## Ni2Mn3O8 [C2/m, no. 12], start: HSE06
spin-polarised G0W0@HSE06 (with r2SCAN+U's spin-orbit coupling added) results
band gap by G0W0 from HSE06 with spin-orbit coupling: 3.16 eV
splitting of the conduction edge between the spins by G0W0 from HSE06 with spin-orbit coupling: 0.09 eV
margin from the conduction edge up to the lowest empty d level by G0W0 from HSE06 with spin-orbit coupling: 0.00 eV

## PtVO4 [Cmmm, no. 65], start: HSE06
spin-polarised G0W0@HSE06 (with r2SCAN+U's spin-orbit coupling added) results
band gap by G0W0 from HSE06 with spin-orbit coupling: 1.43 eV
splitting of the conduction edge between the spins by G0W0 from HSE06 with spin-orbit coupling: 0.00 eV
margin from the conduction edge up to the lowest empty d level by G0W0 from HSE06 with spin-orbit coupling: 0.00 eV

## spinel nickel germanate, start: HSE06
spin-polarised G0W0@HSE06 (with r2SCAN+U's spin-orbit coupling added) results
band gap by G0W0 from HSE06 with spin-orbit coupling: 4.78 eV
splitting of the conduction edge between the spins by G0W0 from HSE06 with spin-orbit coupling: 0.00 eV
margin from the conduction edge up to the lowest empty d level by G0W0 from HSE06 with spin-orbit coupling: 0.90 eV

## Mg4VO5 [C2/m, no. 12], start: HSE06
spin-polarised G0W0@HSE06 (with r2SCAN+U's spin-orbit coupling added) results
band gap by G0W0 from HSE06 with spin-orbit coupling: 4.29 eV
splitting of the conduction edge between the spins by G0W0 from HSE06 with spin-orbit coupling: 0.00 eV
margin from the conduction edge up to the lowest empty d level by G0W0 from HSE06 with spin-orbit coupling: 1.68 eV

## Ti2VO4 [C2/c, no. 15], start: HSE06
spin-polarised G0W0@HSE06 (with PBEsol+U's spin-orbit coupling added) results
band gap by G0W0 from HSE06 with spin-orbit coupling: 2.17 eV
splitting of the conduction edge between the spins by G0W0 from HSE06 with spin-orbit coupling: 0.00 eV
margin from the conduction edge up to the lowest empty d level by G0W0 from HSE06 with spin-orbit coupling: 0.00 eV